DFT results

Q: What does optB88-vdW//r2SCAN+rVV10 give for the reaction CoCp2 → Co(C5H5)* + C5H5* (CoCp2 = bis(cyclopentadienyl)cobalt) on bare Ru(0001) (1.01 nm² cell) (remark: not checked against measurements)?
A: The E(adsorbed products) − E(separated reactants) is -3.96 eV.

Task: estimate the harmonic transition-state theory on r2SCAN+rVV10//rev-vdW-DF2 result for the reaction Co(CO)2* → Co(CO)* + CO* on Si-terminated CoSi2(111) (remark: the same calculation in rev-vdW-DF2 missed its lab check on barriers).
Answer: log₁₀ of the forward rate constant kf (s⁻¹) at 200 °C 12.4, log₁₀ of the forward rate constant kf (s⁻¹) at 300 °C 12.5, log₁₀ of the forward rate constant kf (s⁻¹) at 400 °C 12.5 and log10 of the reverse rate constant in s⁻¹ at 300 °C, per site at unit coverages 8.1

Task: estimate the ωB97X-D3(BJ) result for the gas-phase oxidative addition WCp2 + HCl → WHCp2Cl.
Answer: ΔS_act at 298 K and 1 bar (triplet PES, separated reactants as reference) -144.1 J/(mol K) and zero-point energy contribution to the activation enthalpy relative to the separated reactants on the triplet pathway 3.7 kJ mol⁻¹

Task: estimate the r2SCAN result for an O atom (bonded to 4 Zn; 2.82 Å from the defect) at an O vacancy holding one H (charge -1; as H on metal; the missing O was bonded to 1 Ga and 3 Zn; nearest metals Ga at 1.7 Å, Zn at 2.0 Å, Zn at 2.5 Å, Zn at 2.6 Å and Zn at 3.3 Å) in a-InGaZnO (In:Ga:Zn = 1:1:4) (remark: such values missed their lab check; a learned potential made the glass; it may ionize in a larger cell; metals trap two of the electrons, and in HSE06 such forms are almost never as stable as charge +1; includes a lasting rearrangement of the glass; the sign means little, as η is near 1).
Answer: nuclear quadrupole coupling constant C_Q of ¹⁷O -2.55 MHz and ηQ 1